Calculated properties

When Na2Zn(CO3)2 [R-3, rhombohedral] is calculated with r2SCAN meta-GGA, the formation energy from the elements is -1.74 eV per atom. We ran r²SCAN+rVV10 on KAgZnAs4 [I-4m2, tetragonal] and found that its formation energy from the elements is -0.12 eV per atom. We ran r2SCAN meta-GGA on K2Ag2Cd [R-3m, rhombohedral] and found that its formation energy from the elements is -0.03 eV per atom. We ran r2SCAN meta-GGA on Sn3PF3 [R3c, rhombohedral] and found that its formation energy from the elements is -1.35 eV per atom.